Computed values

- Sb2PAs [P-4m2]: PBEsol volume 27.7 Å³ per atom
- TaScH2 [No. 47], (001) biaxial strain, ε = -1.5%: PBEsol volume 11.0 Å³ per atom